[LDA] bilayer of GaSe-type GaInS2 (S-In-Ga-S from the bottom) on GaSe sliding from AbbA BaaB to AbbA CbbC stacking, stacking order: bottom → top, anions: uppercase, in-plane lattices: strained to match (remark: not checked against measurements; the LDA lacks long-range dispersion): interlayer binding energy (in AbbA BaaB stacking) = 9.06 meV/Å²
[optB86b-vdW] 3-layer stack of WSi2N4 in AbBcBbA BcCaCcB CbBaBbC stacking, stacking written from the bottom layer up, anion sites capitalized (remark: not checked against measurements; this method probably binds layers somewhat too strongly): interlayer binding energy per interface = 28.77 meV/Å²